Simulation summary

formula & space group & system & method & remark & ΔEf [eV] \\
\hline
ZrNbRu2 & Fm-3m & neutral Zr monovacancy, 32-atom simulation cell, with respect to the elemental phases & SevenNet-l3i5 (machine-learned potential) & - & 2.20 \\
InGa3P2Sb2 & P-4m2 & neutral P monovacancy, 32-atom simulation cell, with respect to the elemental phases & DFT (LDA) & doubtful: it includes the strain energy of another functional's geometry & 2.82 \\
NbRhPtPd & I-4m2 & neutral Rh vacancy, 32-atom cell, from the pure elements & r2SCAN+SOC & - & 2.03 \\
CdZn5S5Se & R3 & neutral interstitial Cu, 24-atom simulation cell, with respect to the elemental phases & MACE-MPA-0 (machine-learned potential) & - & 1.59 \\